Simulation summary

| Formula | Symmetry | Case | Functional | Remark | Result |
|---|---|---|---|---|---|
| alpha-tungsten diphosphide | - | (100)-oriented surface, thickness t = 3.7 Å | vdW-DF2 | - | DOS near E_F (about ±0.2 eV) 0.596 states/eV per atom |
| CoNiB | Ima2 | (010) surface, 9.8 Å film | r²SCAN | - | DOS near E_F (about ±0.2 eV) 0.600 states/eV per atom; spin polarization near the Fermi level -51.14 %; maximum local spin moment 1.650 Bohr magnetons |
| C1 Si9 | R3m | (11-20)-oriented surface, thickness t = 5.5 Å | PBEsol | - | DOS near E_F (about ±0.2 eV) 0.328 states/eV per atom |
| fct CoPt | - | (101)-oriented surface, thickness t = 10.9 Å | PBE | - | DOS near E_F (about ±0.2 eV) 1.192 states/eV per atom; spin polarization near the Fermi level -67.06 %; maximum local spin moment 1.961 Bohr magnetons |
| TaNbN2 | P-6m2 | (11-20) surface, 8.9 Å film | PBE | - | DOS near E_F (about ±0.2 eV) 0.370 states/eV per atom |
| La1 Ni2 P2 | I4/mmm | (100)-oriented surface, thickness t = 6.0 Å | PBE | - | DOS near E_F (about ±0.2 eV) 0.817 states/eV per atom |
| Au3 Cu1 Sn4 | C2/m | (100)-oriented surface, thickness t = 10.8 Å | PW91 | - | DOS near E_F (about ±0.2 eV) 0.468 states/eV per atom |
| Mo2 Ta1 | Fmmm | (110)-oriented surface, thickness t = 3.9 Å | AM05 | - | DOS near E_F (about ±0.2 eV) 1.282 states/eV per atom |
| N5 Ti3 V1 Zr1 | I4mm | - | r²SCAN | - | DOS near E_F (about ±0.2 eV) 0.431 states/eV per atom; spin polarization near the Fermi level 9.00 %; maximum local spin moment 1.383 Bohr magnetons |
| Al2 Fe1 Ir1 | Fm-3m | (110)-oriented surface, thickness t = 4.1 Å | PBEsol | - | DOS near E_F (about ±0.2 eV) 0.985 states/eV per atom; spin polarization near the Fermi level -54.07 %; maximum local spin moment 2.312 Bohr magnetons |
| C1 N1 Ti2 | P4/mmm | (110)-oriented surface, thickness t = 10.7 Å | PBE | - | DOS near E_F (about ±0.2 eV) 0.330 states/eV per atom |
| Co1 Mn1 Ni1 Pd1 | Pmm2 | (110)-oriented surface, thickness t = 6.5 Å | AM05 | - | DOS near E_F (about ±0.2 eV) 0.968 states/eV per atom; spin polarization near the Fermi level -59.08 %; maximum local spin moment 3.764 Bohr magnetons |
| Ge1 Ni1 Pd1 Si1 | Pmn21 | - | PBE | - | DOS near E_F (about ±0.2 eV) 0.257 states/eV per atom |
| ScS | - | (001) film, about 8 Å thick, with Y for the outermost Sc | LDA | doubtful | DOS near E_F (about ±0.2 eV) 0.322 states/eV per atom |
| YCd2 | P6/mmm | (11-20) surface, 5.0 Å film | PBE | - | DOS near E_F (about ±0.2 eV) 1.233 states/eV per atom |
| NbMo | P2/m | (100) surface, 6.5 Å film | PBEsol | - | DOS near E_F (about ±0.2 eV) 1.166 states/eV per atom |
| CaSiGe | R3m | - | LDA | - | DOS near E_F (about ±0.2 eV) 0.235 states/eV per atom; average v_F 4.275 10⁵ m/s; G_Hill 48.13 GPa; E_VRH 115.6 GPa; C11 127.9 GPa; C12 36.24 GPa |
| WSi2 | - | (001) film, about 12 Å thick, with As for the outermost Si | PBE | - | DOS near E_F (about ±0.2 eV) 0.723 states/eV per atom |
| CuZnAl4 | I422 | (100) surface, 9.3 Å film | PBE | - | DOS near E_F (about ±0.2 eV) 0.403 states/eV per atom |
| Mo2 W1 | Fmmm | (100)-oriented surface, thickness t = 7.8 Å | PBE | - | DOS near E_F (about ±0.2 eV) 1.071 states/eV per atom |
| In1 Ni4 Sb1 | P-6m2 | (11-20)-oriented surface, thickness t = 4.2 Å | vdW-DF-cx | - | DOS near E_F (about ±0.2 eV) 1.073 states/eV per atom |
| face-centered cubic metallic silver | - | (001)-oriented surface, thickness t = 12.4 Å | LDA | - | DOS near E_F (about ±0.2 eV) 0.287 states/eV per atom |
| S2 Se1 Sn2 Te1 | Cm | ultrathin sheet, 1 layer thick | r²SCAN+rVV10 | - | DOS near E_F (about ±0.2 eV) 0.160 states/eV per atom |
| In2CO | R3m | (11-20) surface, 5.5 Å film | PBE | doubtful | DOS near E_F (about ±0.2 eV) 0.258 states/eV per atom |
| C3 Hf1 Ta2 | I4/mmm | (001)-oriented surface, thickness t = 6.7 Å | rev-vdW-DF2 | doubtful | DOS near E_F (about ±0.2 eV) 0.235 states/eV per atom |
| Fe1 Ru3 | - | (0001) slab, thickness of about 8 Å, with substitution of the outermost Fe by Rh | PBEsol | doubtful | DOS near E_F (about ±0.2 eV) 1.137 states/eV per atom |
| Cl6 Rb2 Sb1 | Fm-3m | (111)-oriented surface, thickness t = 5.8 Å | PBEsol | - | DOS near E_F (about ±0.2 eV) 0.377 states/eV per atom |
| face-centered cubic gold | - | (111)-oriented surface, thickness t = 14.1 Å | PBEsol+D3(BJ) | - | DOS near E_F (about ±0.2 eV) 0.293 states/eV per atom |
| Fe (elemental iron) | - | (111) slab, approximately 7 Å thick | PBEsol | - | DOS near E_F (about ±0.2 eV) 1.312 states/eV per atom; spin polarization near the Fermi level 10.52 %; maximum local spin moment 2.725 Bohr magnetons |
| Ag2CuSn | P21/m | (100) surface, 4.9 Å film | r²SCAN+SOC | doubtful | DOS near E_F (about ±0.2 eV) 0.347 states/eV per atom |
| Al1 Cu1 Ni1 | Imm2 | (100)-oriented surface, thickness t = 6.8 Å | PBE | - | DOS near E_F (about ±0.2 eV) 0.576 states/eV per atom |
| C49 zirconium disilicide | - | (001)-oriented surface, thickness t = 3.7 Å | PBE | doubtful | DOS near E_F (about ±0.2 eV) 0.577 states/eV per atom |